Computed values

At the PBEsol on HSE06 geometries level, the N–Au complex (N_Si–Au_Si) in silicon (charge 0, spin 1, about C3v symmetry, nucleus: Si with 4 Si at 2.35 to 2.36 Å, 5.92 Å from the atom with the most spin, mean of 6 alike) (remark: the ground state is unsure) shows a ∫(ρ↑ − ρ↓) dV over the atom's Voronoi cell of 0.034 electrons.
According to LAK on r²SCAN geometries, an O atom (bonded to 1 In and 3 Zn; 2.79 Å from the defect) at an O vacancy holding one H (charge +1; as H on metal; the missing O was bonded to 3 Ga and 1 Zn; nearest metals Ga at 2.1 Å, Zn at 2.2 Å, Ga at 2.4 Å, Ga at 2.5 Å and Ga at 3.1 Å) in InGaZnO4 in a low-density amorphous state at 5.53 g/cm³ (remark: such values missed their lab check; a learned potential made the glass; the structure isn't a minimum in HSE06) has a ¹⁷O quadrupole coupling constant (C_Q) of -1.92 MHz.
According to RPBE-D3//r²SCAN+rVV10, AlMe2Cl adsorbed on a free monolayer of MoS2, with one top S in 16 missing (molecular adsorbate, areal density 0.72 nm⁻²) (remark: not checked against measurements) has an E_ads (vs. ½ [AlMe2Cl]2) of -0.18 eV.
According to HSE06 on r²SCAN+rVV10 geometries, t-phase (P42/nmc) ZrO2 with Y and Si dopants on 6.25% and 3.12% of the cation sites and compensating vacancies on 1.56% of the O sublattice (no applied stress, one SQS realization with cell contents Zr29Y2SiO63) (remark: not checked against measurements) has a highest occupied state relative to that of the ferroelectric Pca2_1 phase (anion alignment) of -0.17 eV and a CBM relative to the polar Pca21 phase's CBM, anion-aligned of 0.35 eV.